Simulation summary

- Cs₃KNa₂I₆ (cesium potassium sodium iodide) [C2/m]: r²SCAN+rVV10 shortest Na–I distance 3.26 Å, shortest K–I distance 3.45 Å, shortest Cs–I distance 3.72 Å
- intermetallic Ta₃Rh₄Cu [Pmma]: r2SCAN shortest Ta–Rh distance 2.62 Å, shortest Rh–Cu distance 2.70 Å